AgAsO2 [P4mm], at 1.5 GPa; DFT (PBEsol) (remark: doubtful); lattice constant c: 3.857 Å
GeTiO4 [P6_3]; DFT (PBEsol); lattice constant c: 9.439 Å; density: 2.381 g/cm³